Simulation summary

Task: estimate the r²SCAN ΔSCF on r²SCAN+rVV10 geometries result for a Hf atom (in C9H16HfN2; bonded to 2 N and 6 C, and to 2 O of the surface) of the adsorbed product of the step O-Hf(C5H5)(NMe2)2* + O → O-Hf(C5H5)(NMe2)(NMeCH2)* + OH (earlier: HfCp(NMe2)3 binds at O-H and loses NMe2 as HNMe2) on hydroxylated monoclinic HfO2(-111), with 2.3 terminal OH and 2.3 bridging OH per nm² (coverage 0.76 per nm²) (remark: its lab check passed, but had no case like this; its calibration, in a metal, may not carry over; the product may have lower forms; less sure for a transition metal in a compound).
Answer: E_B(Hf 4f7/2) (adsorbate-free surface E_vac = 0, calibrated to one experimental line) 20.93 eV